vdW-DF3-opt2 gives CuAgB2O4 [C2] a theoretical band gap of 1.73 eV.
HSE gives WAs2 (tungsten diarsenide) [C2/m, monoclinic] (+1.2% (010) biaxial strain) a theoretical band gap of 0.00 eV.
DSH predicts that CdZn2S3 [I-4m2, tetragonal] (+1.5% (001) biaxial strain) has a theoretical band gap of 3.23 eV.
HSE gives Ba3MoO6 [R-3] a theoretical band gap of 3.84 eV.
HSE gives LiLuSiCO6 [R3] a theoretical band gap of 5.82 eV.
HSE gives ZnSnSb2 (zinc tin antimonide) [I-42d, tetragonal] (+1.2% (001) biaxial strain) a theoretical band gap of 0.34 eV. In experiments on unstrained ZnSnSb2 (chalcopyrite, I-42d), the band gap is 0.4 eV.
GGA-PBEsol predicts that MgB2GeN4 [I-42m, tetragonal] (uniaxial strain ε = +2.4% along [100]) has a theoretical band gap of 2.95 eV.
r2SCAN0 predicts that ordered Ge0.2Si0.8C [I-4m2, tetragonal] has a theoretical band gap of 3.15 eV.
GGA-PBEsol predicts that YAsTe [P4/nmm, tetragonal] (fixed ScAsTe cell) has a theoretical band gap of 0.00 eV.
WC gives Mg2ScCu [P4mm, tetragonal] a theoretical band gap of 0.00 eV.
r²SCAN gives PdIn2SnBi [P3m1, trigonal] a theoretical band gap of 0.00 eV.
HSE gives BaSrZrS4 [P2_1/m, monoclinic] (fixed BaSrTiS4 cell) a theoretical band gap of 3.23 eV.